BeZnGe2Bi4 [No. 82] by r2SCAN → volume 29.8 Å³/atom